transition-state theory on rev-vdW-DF2//r2SCAN+rVV10 predicts that (cyclopentadienyl)trimethoxohafnium adsorbed on amorphous SiO2 with 4.1×10¹⁴ OH/cm² (10 Pa gas pressure, 1.45 nm² cell) (remark: not checked against measurements; one patch of a glass that a learned potential made; the slab has a lower form) has a log10 θ_mol,eq (fractional, non-reactive) at 250 °C of -5.9.